DFT results

r2SCAN+rVV10 on r2SCAN geometries run on Na_i in amorphous Si₄O₅N₂, Fermi level at mid-gap (remark: not checked against measurements; a learned potential made the glass) finished: thermodynamically stable charge state = 1 e
r2SCAN+rVV10 run on H₂O/m-HfO₂(1̄11) (clean surface), coverage 0.76 per nm², intact (remark: at best metastable, as a reacted form is lower in r2SCAN+rVV10) finished: sum of the net atomic Bader charges over the adsorbate = -0.01 e, vacuum energy level shift on adsorption = -0.20 eV
HSE06 + Boltzmann transport with a constant relaxation time run on LaSn2 (Cmmm), r2SCAN structure, axes a < c < b (remark: the same calculation in r2SCAN missed its lab check on Hall coefficients for a constant mean free path) finished: normal Hall coefficient at 295 K (low field along a, negative for n-type conduction) = 5.93 ×10⁻¹⁰ m³/C, ordinary Hall effect (OHE) coefficient in a weak b-axis magnetic field at 295 K (negative for electrons) = -4.79 ×10⁻¹⁰ m³/C, 295 K low-field ordinary Hall coefficient (B along c, electrons negative, holes positive) = 2.50 ×10⁻¹⁰ m³/C, orientation-averaged normal Hall coefficient at 295 K (low field, negative for n-type conduction) = 1.21 ×10⁻¹⁰ m³/C
binary-encounter-Bethe (BEB) theory on Hartree-Fock orbitals with an ωB97M-V threshold run on gaseous SnF2(NH2), name: amidodifluorotin (remark: not checked against measurements) finished: electron-impact total ionization cross section (TICS) at 10 eV = 0.0237 Å², electron-impact total ionization cross section (TICS) at 12 eV = 0.204 Å², electron-impact total ionization cross section (TICS) at 15 eV = 0.591 Å², electron-impact total ionization cross section (TICS) at 20 eV = 1.78 Å², electron-impact total ionization cross section (TICS) at 30 eV = 4.13 Å², electron-impact total ionization cross section (TICS) at 50 eV = 6.37 Å²
transition-state theory on rev-vdW-DF2//r2SCAN+rVV10 run on amorphous SiO₂ film surface with an areal OH density of 4.1/nm², reaction O-H* + Ru(EtCp)2 → O-Ru(EtCp)* + EtCpH (Ru(EtCp)2 = bis(ethylcyclopentadienyl)ruthenium) at a full inhibitor layer of (diethylamino)trimethylsilane (bound by SiMe3(NEt2) + H* → SiC3H9* + C4H11N; 2.8 per nm²), 1.45 nm² cell, gas at 10 Pa (remark: not checked against measurements; from a constrained structure, not a true saddle; one patch of a glass that a learned potential made; the final products' energy is unknown; the slab has a lower form; with estimated vibrations) finished: log10 of the net rate per site in s⁻¹ at 150 °C, ignoring competing reactions = -63.9, log10 of the net rate per site in s⁻¹ at 250 °C, ignoring competing reactions = -52.3, log10 of the net rate per site in s⁻¹ at 350 °C, ignoring competing reactions = -44.4
PBE0-D3(BJ) run on gas-phase reaction InH2Cl → InH2 + Cl (remark: not checked against measurements) finished: ΔH_diss(298 K) of the bond = 407.1 kJ mol⁻¹, ΔrS(298 K, 1 bar) = 123 J/(mol K)
r2SCAN run on amorphous Ga-Zn oxide (Ga:Zn = 1:2), O atom (bonded to 1 Ga and 3 Zn; 3.99 Å from the defect) at interstitial H (charge -1; as H on metal; nearest metals Zn at 1.6 Å, Zn at 1.7 Å, Zn at 2.9 Å, Ga at 3.0 Å and Zn at 3.2 Å) (remark: such values missed their lab check; a learned potential made the glass; usually not the lowest form at this charge) finished: ¹⁷O QCC (C_Q) = 3.14 MHz, asymmetry η_Q of the quadrupole coupling tensor = 0.51
r2SCAN+rVV10 with PBEsol's Born charges and ε∞ run on rutile TiO2 with 1 Y for Ti and 1 Cl for O in 8 formula units, lowest arrangement found, stress-free, space group Cm, the ideal rutile cell's axes a ≤ b, single domain at 0 K and fixed strain (remark: this method missed its lab check; a very soft mode makes the permittivity uncertain along one axis; the cell is polar, so this may be a frozen ferroelectric's response; its symmetry isn't settled; undoped rutile TiO2 comes out much too soft) finished: orientationally averaged static dielectric constant = 76.7, static k-value in the a direction = 93.5, static dielectric constant along b = 94.2, static dielectric tensor component ε_cc = 42.4
BEEF-vdW on rev-vdW-DF2 geometries run on adsorbate-free TiN(100), ordered monolayer of the amine C12H27N (R-NH2 → RNH2*, R = dodecyl), 4.48 molecules per nm², 2 per cell (remark: not checked against measurements) finished: monolayer formation energy per molecule from the uncoated substrate and the vapor (negative values favorable) = -1.32 eV, work function of the bare surface = 3.14 eV
r2SCAN run on C (Fd-3m), Cl on C's site finished: Bader charge of the Cl atom in charge state +2 = 0.03 e, Bader charge of the Cl atom in charge state +1 = 0.05 e, Bader charge of the Cl atom in charge state 0 = 0.03 e, Bader charge of the Cl atom in charge state -1 = -0.03 e, Bader charge of the Cl atom in charge state -2 = -0.07 e
ωB97M-V//ωB97X-D3(BJ) run on gas-phase dissociative ionization e⁻ + AlH3(PMe3) → AlH2(PMe3)⁺ + H + 2 e⁻ (remark: not checked against measurements) finished: 0 K thermochemical limit for the reaction = 8.83 eV
r2SCAN+rVV10 run on otherwise bare GaN(101̄0) with its in-plane lattice constants changed by −3.0%, reaction CH3* + H* → CH4(g) (recombinative desorption) at two bonded surface atoms (Ga-CH3 and N-H), 1.24 nm² cell finished: zero-point energy difference between transition state and initial state = -0.16 eV, zero-point vibrational energy (ZPVE) correction to the reaction energy for forming the separated products = -0.08 eV
RPBE//rev-vdW-DF2 run on the reaction Mo(CO)* → Mo* + CO* on Mo(111) finished: activation energy from the adsorbed reactant = 0.17 eV
harmonic transition-state theory on optB88-vdW//rev-vdW-DF2 run on the reaction cyclo[CH2CHCHCHCHCH]* → C6H6* + H* on Ru(10-15) (remark: the same calculation in rev-vdW-DF2 missed its lab check on barriers) finished: base-10 logarithm of the forward reaction rate constant in s⁻¹ at 200 °C = 9.5, base-10 logarithm of the forward reaction rate constant in s⁻¹ at 300 °C = 10.0, base-10 logarithm of the forward reaction rate constant in s⁻¹ at 400 °C = 10.5, log10 of the site-normalized backward rate constant in s⁻¹ at unit coverages, 300 °C = 4.3
r2SCAN+rVV10 run on otherwise clean silicon (001) surface with 2×1 periodicity and a single carbon atom immediately below the reaction site, reaction H* + H* → H2(g) (recombinative desorption) at neighbouring atoms of two dimers in one row (Si-H and Si-H), 2.36 nm² cell (remark: a bare dimer is flat rather than buckled in some state; a state with two lone dangling bonds may have a lower, spin-polarized form) finished: zero-point vibrational energy (ZPVE) correction to the reaction energy for forming the separated products = -0.17 eV
r2SCAN run on amorphous oxide of In and Ga in the atomic ratio 2:1, In atom (bonded to 5 O; 2.77 Å from the defect) at an O vacancy holding two H (charge 0; as two H on metals; the missing O was bonded to 4 In; nearest metals In at 2.1 Å, In at 2.2 Å, In at 2.6 Å, In at 2.6 Å and In at 3.5 Å) (remark: such values missed their lab check, which had only other elements; a learned potential made the glass) finished: indium-115 quadrupolar coupling C_Q = 199 MHz, asymmetry η_Q of the quadrupole coupling tensor = 0.50
r2SCAN+rVV10 + transition-state theory with a kT/h prefactor run on Si dangling bond back-bonded to three O atoms near the interface of SiO₂ on Si₀.₇₅Ge₀.₂₅(001) strained to Si, 3.6 Å into the amorphous SiO2 from interface 2, total charge 0, reaction: Si• + HF → Si-F + H (remark: one path at one site in one model; the released atom ends up bonded, not free; not checked against measurements) finished: log10 of the zero-point-energy-corrected forward reaction frequency in Hz (s⁻¹) at 125 °C = 2.4, log10 of the zero-point-energy-corrected forward reaction frequency in Hz (s⁻¹) at 400 °C = 6.9
PBEsol run on perovskite SrTiO₃ with 1 Sc and 1 Nb both substituting for Ti per 4 formula units, lowest arrangement found, stress-free, space group P1, pseudocubic axes a ≤ b ≤ c, single domain at 0 K and fixed strain (remark: the same calculation in r2SCAN+rVV10 missed its lab check; functionals disagree on how polar it is; the cell is polar, so this may be a frozen ferroelectric's response; omits the quantum motion that keeps real SrTiO3 non-polar) finished: lowest principal static dielectric constant = 71.4, intermediate principal static dielectric constant = 97.5, largest principal static dielectric constant = 152
PBEsol on rescaled r2SCAN geometries run on TaN (P6̄m2, #187), free-standing (0001) nanofilm (thickness 0.72 nm), 5 atomic layers, both faces Ta-terminated, with 6.7 N atoms/nm² adsorbed in an ordered layer on the top face finished: density of states at the Fermi energy per conductor atom = 0.476 states/(eV atom)
transition-state theory on optB88-vdW//r2SCAN+rVV10 (no better than guessing on published processes) run on bare W(110) surface versus an amorphous Si₃N₄ surface with 4.3 NH₂ per nm² and 4.3 NH per nm², initial uptake of tetrakis(dimethylamido)molybdenum after the inhibitor acetylacetone (enol) (100 Pa; a layer with a one-molecule gap in each cell wherever it stays), precursor at 10 Pa (remark: r2SCAN+rVV10 missed its lab check on sticking probabilities; first steps on ideal surfaces, not a film's selectivity; one patch of a glass that a learned potential made; the reference surface relaxed to a lower form; the slab has a lower form; this approach missed its lab check on selectivity; uptake on W(110) may be too high) finished: base-10 logarithm of the uptake rate on W(110) relative to Si₃N₄ at 150 °C = 32.5, base-10 logarithm of the uptake rate on W(110) relative to Si₃N₄ at 250 °C = 25.6, base-10 logarithm of the uptake rate on W(110) relative to Si₃N₄ at 350 °C = 21.0
LAK on r2SCAN geometries run on amorphous oxide of In and Ga in the atomic ratio 1:5, Ga atom (bonded to 4 O; 3.02 Å from the defect) at interstitial H (charge +1; as a hydroxyl; nearest metals In at 2.4 Å, Ga at 2.5 Å, In at 2.6 Å, Ga at 3.0 Å and Ga at 3.4 Å) (remark: such values missed their lab check; a learned potential made the glass) finished: ⁷¹Ga C_Q = 23.0 MHz
PBE0-D3(BJ)//ωB97X-D3(BJ) run on gas-phase dissociative ionization e⁻ + ZrCp → Zr⁺ + Cp + 2 e⁻ (remark: not checked against measurements; a ground state's spin is unsure; an atom's spin-orbit lowering may be too small) finished: 0 K thermochemical limit for the reaction = 10.77 eV
RPBE-D3//r2SCAN+rVV10 run on HfCl₄/wz-ZnO(101̄0), hydroxylated (terminal OH: 3.0 nm⁻², bridging OH: 3.0 nm⁻², H₂O: 3.0 nm⁻²), coverage 0.75 per nm², intact (remark: not checked against measurements; a bond of the surface opens) finished: binding energy to the surface (negative if bound) = -1.70 eV
PBEsol on HSE06 geometries run on beta-Si₃N₄, oxygen dopant on a nitrogen site, charge -2, spin 1/2, on the N site with 3 Si at a mean 1.74 Å, about C1 symmetry, nucleus: Si with 4 N at 1.73 to 1.74 Å, 3.1 Å from the atom with the most spin (remark: this charge is never the stable one; the isotropic part lacks core polarization) finished: ²⁹Si isotropic hyperfine coupling constant = -65.8 MHz, A_dip(²⁹Si) (A∥ = A_iso + 2A_dip) = -2.91 MHz
HSE06 run on interstitial H in amorphous InGaZnO4 (cooled at 3 K/ps), 168-atom sample no. 8 (remark: a learned potential made the glass; the activation energy is too high, to judge by measurements) finished: long-range migration enthalpy E_m from the ground-state site, q = +1 = 1.26 eV
HSE06 ΔSCF on r2SCAN+rVV10 geometries run on clean β-Ga₂O₃(010) slab, surface Ga atom (bonded to 4 O; 0.7 Å below the adsorbate-free surface's top heavy atom) beside reacted EtSH (split into C2H5S (on Ga) and H (on O)), coverage 0.73 per nm² (remark: its lab check passed, but had no case like this; the surface is metastable, as it has a lower form; other products may be lower) finished: Ga 2p3/2 CLS relative to the substrate component = 1.01 eV
LAK on r2SCAN geometries run on amorphous In-Ga-Zn oxide (In:Ga:Zn = 1:1:2), Zn atom (neighbours O at 1.92, 2.00 and 2.06 Å; H at 1.65 Å; nearest metal Zn at 2.81 Å; 1.65 Å from the defect) at an O vacancy holding one H (charge +1; as H on metal; the missing O was bonded to 1 In and 2 Zn; nearest metals Zn at 1.8 Å, In at 2.0 Å, Zn at 2.8 Å, Zn at 2.9 Å and Zn at 3.0 Å) (remark: such values missed their lab check; a learned potential made the glass) finished: QCC C_Q for Zn-67 = -21.5 MHz, asymmetry η_Q of the quadrupole coupling tensor = 0.23
LDA run on rutile TiO2 with 2 Y for Ti and 1 O vacancy in 8 formula units, lowest arrangement found, (101) film clamped to the lattice of SnO2, space group P1, the ideal rutile cell's axes, single domain at 0 K and fixed strain (remark: the same calculation in r2SCAN+rVV10 missed its lab check; undoped rutile TiO2 comes out much too soft) finished: lowest principal static dielectric constant = 13.8, intermediate principal static dielectric constant = 38.8, largest principal static dielectric constant = 46.5
ωB97M-V//ωB97X-D3(BJ) run on gas-phase fragmentation [Ni(CO)₃(OH₂)]⁻ (weakly associated fragments) → [Ni(CO)₃]⁻ + H₂O (remark: not checked against measurements) finished: reaction energy for dissociation at 0 K = 0.37 eV
PBE0-D3(BJ) on r2SCAN+rVV10 geometries run on a-Ta₂O₅, one N2 molecule, at one cell's bottleneck, centred 2.17 Å from the nearest atom of the undisturbed glass, closest contact N to O 2.43 Å (remark: not checked against measurements; a learned potential made the glass; what the saddle joins is unconfirmed; the top is approximate, as no saddle converged) finished: bottleneck energy of the easiest permeation path through the glass, relative to the permeant in vacuum = 2.90 eV, diffusion barrier (highest point on the lowest-barrier path through the glass, relative to the lowest-energy site) = 2.56 eV
r2SCAN+rVV10 run on Cu_5 on single-layer WS₂, unreacted with the surface (remark: this method missed its lab check; the flat form isn't level) finished: energy of the heaped or upright form less the flat-lying form = -0.08 eV
PBEsol ΔSCF on r2SCAN+rVV10 geometries run on bare RuAl(110), C atom (in C10H9Ru; bonded to H and 2 C, and to 2 Ru of the surface) of reacted RuCp2 (split into C10H9Ru (on Al and Ru) and H (on Ru)), coverage 1.00 per nm² (remark: its lab check passed, but had no case like this; other products may be lower) finished: C 1s XPS peak position on a Fermi-referenced binding-energy scale calibrated with one measured line = 284.83 eV